Cd3Pu (No. 221) | LDA (remark: not the ground state) | volume 22.9 Å³ per atom
Hg3BeSeTe3 (No. 38), at 2 GPa | PBEsol | volume 28.6 Å³ per atom